DFT results

According to HISS, oxygen-vacancy–nitrogen complex near the interface of an amorphous Al2O3 film on amorphous InGaZn4O7 (6.4 Å into the a-InGaZn4O7 from interface 1) (remark: one site in one model; a metastable level in HSE06; includes a wider rearrangement of the stack; the same calculation in HSE06 missed its lab check) has a transition level above valence band of amorphous InGaZn4O7 (+4/+3) of 1.66 eV and a transition level above valence band of amorphous InGaZn4O7 (+3/+2) of 1.65 eV.